First-principles data

Ti4NiPd (Cmmm) / r2SCAN meta-GGA / formation energy from the elements -0.36 eV/atom
MgPb2S2Se (Immm) / PET-OMat-S (machine-learned potential) / softest optical mode frequency at q = 0 (negative if unstable) 35.48 1/cm
Rb2PdH6 (Fm-3m) / MS1 / formation energy from the elements -0.31 eV/atom
MgGa2Te4 (P-42m) / DFT (PBEsol) / calculated direct band gap 0.661 eV
InScGaB2N5 (Cm) / r2SCAN meta-GGA / mean bond length between the B site and its 4 nearest neighbours 1.656 Å
Tl2ZrF6 (P-3m1), (0001) biaxial strain, ε∥ = +3%, ε⊥ = 0 / SevenNet-l3i5 (machine-learned potential) / energy relative to the unstrained structure 4.181 meV atom⁻¹ / average of the two in-plane principal stresses (tension taken as positive) 1.015 GPa
Fr2WOCl5 (I4mm), +1% biaxial strain parallel to (001) / optB86b-vdW (remark: doubtful: the average over energy may be far from the value at the Fermi level itself, and can even change the other way) / DOS near EF (about ±0.2 eV) 0.525 states/eV per atom
4H-ZnS (P63mc), +1.6% uniaxial strain along [0001] / DFT (PBEsol) / softest optical mode frequency at q = 0 (negative if unstable) 49.53 1/cm / lattice thermal conductivity at 300 K, averaged over x, y and z 33.60 W/m-K / κL (⊥ c, 300 K) 33.97 W/m-K / lattice thermal conductivity in the c direction at 300 K 32.87 W/m-K / isotropic average of the lattice thermal conductivity tensor at 300 K in the absence of isotopic disorder 37.40 W/m-K [measured: unstrained ZnS (phase not stated): thermal conductivity = 27.2 W/(m K) (293 K), thermal conductivity = 0.26 W/(cm K), or 26 W/(m K) (300 K); unstrained ZnS (wurtzite, P63mc): thermal conductivity = 27 W/(m K) (in the basal plane)]
CsRbLi2BrCl3 (Cm) / rSCAN (remark: doubtful) / direction-averaged hole mass mh (harmonic mean) 2.120 mₑ
NaLiK2S2 (C2) / PBEsol+D3(BJ) (remark: doubtful: it includes the strain energy of another functional's geometry) / formation energy from the elements -1.11 eV/atom
YRh3Al2 (P6/mmm) / r2SCAN meta-GGA / product of resistivity and electron mean free path along the c direction 5.819 10⁻¹⁶ Ω m²
Ir2In3 (P-3m1) / HSE06 hybrid DFT / formation energy from the elements -0.24 eV/atom
SbScSe2Te (Cm) / HSE06+D3(BJ) / calculated direct band gap 1.137 eV / direction-averaged hole mass mh (harmonic mean) 0.289 mₑ
RbKNaAs (F-43m) / r2SCAN meta-GGA / calculated direct band gap 1.167 eV
MgYAg2 (Fm-3m) / DFT (PBEsol) / cell volume per atom 20.5 Å^3/atom
LiSr2AgO4 (P4/mmm), -1.5% [001] uniaxial strain / AM05 / energy relative to the unstrained structure 1.595 meV atom⁻¹ / uniaxial tensile stress (negative in compression) -2.479 GPa
C40 CrSi2 (P6222), at 10 GPa / GW (G0W0@r2SCAN) / calculated band gap Eg 0.56 eV [measured: CrSi2 (C40, P6222) at ambient pressure: band gap = 0.35 eV (single crystal)]
Ti2GeN (R-3m) / DFT (PBEsol) / avg. Fermi velocity vF 4.107 10⁵ m/s / G_Hill 54.20 GPa / isotropic Young's modulus in the Voigt–Reuss–Hill (VRH) scheme 147.3 GPa / stiffness matrix element C11 251.5 GPa / stiffness matrix element C12 138.7 GPa / stiffness matrix element C13 121.4 GPa
Sn5S2Se2Te (R3m), at the lattice parameters of Ge5S2Se2Te / PET-MAD-S 1.6 (machine-learned potential) (remark: without LO-TO splitting) / maximum zone-center phonon frequency (no LO-TO splitting) 246 1/cm
Cr4C5 (I4/m) / SCAN / DOS near EF (about ±0.2 eV) 0.812 states/eV per atom
Cd4Pd2GaAl (P-6m2) / SevenNet-l3i5 (machine-learned potential) / softest optical mode frequency at q = 0 (negative if unstable) 44.43 1/cm
K2Li2SeTe (P4mm), uniaxial strain ∥ [110]: +2.4%, transverse dimensions constant / DFT (PBEsol) / energy relative to the unstrained structure 1.947 meV atom⁻¹ / uniaxial tensile stress (negative in compression) 1.032 GPa
HgBr (I4/mmm) / GLLB-SC / calculated direct band gap 3.858 eV
AcScTeO6 (P312), -1% [0001] uniaxial strain / r2SCAN meta-GGA / cell volume per atom 14.7 Å^3/atom